PBEsol gives the (110) facet of Hf₂RhAu₃ (P4mm) (4.9 Å thick) an E_vac − E_F of 4.51 eV. r2SCAN+SOC gives the (110) facet of Ta₄Nb₄Mo (I4/mmm) (13.8 Å thick) (remark: doubtful: it includes the strain energy of another functional's geometry) a surface energy σ of 2.34 J/m^2. HSE06 predicts that Zr3IrNi2Zn3 (P-62m) has a theoretical VBM–CBM gap of 0.00 eV. HSE06 predicts that the (110) surface of Cu2O3 (Fdd2) (14.9 Å film) has a theoretical minimum direct band gap of 0.853 eV. PBEsol predicts that SrNiS2O (Cmcm) (remark: doubtful: the cell and its end members may not have kept one structure) has an E_mix (ref. SrNiO₃ and SrNiS₃, both P63/mmc) of 4.019 meV/atom. PBEsol predicts that RbNiInCl₆ (P312) has an elastic constant C44 of 7.15 GPa, a maximum site-projected spin moment of 1.459 μ_B, a polycrystalline Poisson's ratio ν (Hill average) of 0.305, a longitudinal wave speed c_L in a polycrystal of 3.222 km s⁻¹, a transverse wave speed c_T in a polycrystalline solid of 1.705 km s⁻¹ and a θ_D from elastic constants of 186.0 K. HISS gives a neutral vacant K site (site 1 of 2) in K₂TiNbO₆ (P4mm) (30-atom host supercell) a net spin magnetisation per cell of 4 μ_B and a maximum site-projected spin moment of 0.799 μ_B. SG4 predicts that a neutral vacant N site in Y₄N₂S₂Se (C2/m) (27-site supercell, all Δμ = 0 relative to the elemental phases) (remark: doubtful: it includes the strain energy of another functional's geometry) has an E_form of 3.18 eV.